Within LAK on r2SCAN geometries, an O atom (bonded to 4 In; 3.54 Å from the defect) at an O vacancy with one H 3.4 Å away (charge -1; as H on metal; the missing O was bonded to 3 In and 1 Zn; the metals nearest to the vacant site are In at 1.7 Å, In at 2.0 Å, In at 2.4 Å, In at 2.5 Å and Zn at 3.7 Å) in amorphous In-Zn oxide (In:Zn = 5:1) (remark: such values missed their lab check; a learned potential made the glass; the structure isn't a minimum in HSE06; it may ionize in a larger cell; metals trap two of the electrons, and in HSE06 such forms are almost never as stable as charge +1) is found to have a ¹⁷O quadrupole coupling constant (C_Q) of 2.99 MHz.